{"formula": "monoclinic SrLa3As4", "sg": "P2/c", "xc": "r2SCAN+rVV10", "(ρλ)_max (worst transport axis) [×10⁻¹⁶ Ω m²]": 26.6}
{"formula": "rhombohedral BaPt3In4", "sg": "R-3m", "xc": "DFT (r2SCAN)", "(ρλ)_max (worst transport axis) [×10⁻¹⁶ Ω m²]": 46.7}
{"formula": "tetragonal HfCo2Ir", "sg": "P4/mmm", "xc": "DFT (r2SCAN)", "(ρλ)_max (worst transport axis) [×10⁻¹⁶ Ω m²]": 43.4}
{"formula": "hexagonal La3Mg3Ir2Pt", "sg": "P-62m", "xc": "DFT (r2SCAN)", "(ρλ)_max (worst transport axis) [×10⁻¹⁶ Ω m²]": 43.9}
{"formula": "Y2Pt3InGa4", "sg": "P-4m2", "xc": "DFT (r2SCAN)", "(ρλ)_max (worst transport axis) [×10⁻¹⁶ Ω m²]": 33.9}
{"formula": "Ba2Mg15Ag2", "sg": "R-3m", "xc": "DFT (r2SCAN)", "(ρλ)_max (worst transport axis) [×10⁻¹⁶ Ω m²]": 26.1}
{"formula": "tetragonal Hf2Pd2Cu2InGa", "sg": "P-4m2", "xc": "DFT (r2SCAN)", "(ρλ)_max (worst transport axis) [×10⁻¹⁶ Ω m²]": 19.3}
{"formula": "tetragonal Mg2PtSi2", "sg": "P4/mbm", "xc": "DFT (r2SCAN)", "(ρλ)_max (worst transport axis) [×10⁻¹⁶ Ω m²]": 38.7}
{"formula": "TaNbCrMn", "sg": "P4mm", "xc": "DFT (r2SCAN)", "(ρλ)_max (worst transport axis) [×10⁻¹⁶ Ω m²]": 11.7, "spin polarization P of the electric current [%]": -31}
{"formula": "rhombohedral YCo", "sg": "R-3m", "xc": "r2SCAN+rVV10", "(ρλ)_max (worst transport axis) [×10⁻¹⁶ Ω m²]": 114}
{"formula": "tetragonal Y2Pt3AgGa4", "sg": "P-4m2", "xc": "DFT (r2SCAN)", "(ρλ)_max (worst transport axis) [×10⁻¹⁶ Ω m²]": 37.9}
{"formula": "CaPtGaSn", "sg": "C2/m", "xc": "DFT (r2SCAN)", "(ρλ)_max (worst transport axis) [×10⁻¹⁶ Ω m²]": 24.4}